Computed values

## InGaAlAs3 [Imm2]
MACE-MPA-0 (machine-learned potential) results
volume: 25.5 Å³/atom

## TiSi3O8 [P-6m2], P-6m2 order with 50% unlike pairs
MACE-MPA-0+D3(BJ) (machine-learned potential) results
volume: 18.8 Å³/atom

## WSO6 [P4mm, tetragonal]
GGA-PBE results
volume: 12.7 Å³/atom

## Ru7Fe5B3 [P2/m, monoclinic]
GGA-PBE results
volume: 11.8 Å³/atom

## ordered CdTe0.5S0.5 [P-4m2, tetragonal]
GGA-PBE results
volume: 30.9 Å³/atom

## LaScY2O6 [P3m1]
SevenNet-l3i5 (machine-learned potential) results
volume: 13.9 Å³/atom

## Cd3S2Se [P-3m1, trigonal], (10-10) biaxial strain, ε = +1%
GGA-PBEsol results
volume: 20.8 Å³/atom

## SnSi3C2Ge2 [Pmm2], -0.75% uniaxial strain along [010]
PET-OMAD-S (machine-learned potential) results
remark: doubtful: it relaxed to a cell whose proportions differ from the given one's by over 8%
volume: 16.4 Å³/atom

## ordered Sn0.2Si0.8 [R3m, rhombohedral]
r2SCAN+rVV10 results
volume: 22.7 Å³/atom

## Cd3STe2 [I-4m2, tetragonal]
Stillinger-Weber (force field) results
volume: 30.7 Å³/atom

## chalcopyrite LiAlTe2
r²SCAN results
volume: 30.1 Å³/atom

## Ca2SbH [P-6m2, hexagonal], P = 6 GPa
r²SCAN results
volume: 29.4 Å³/atom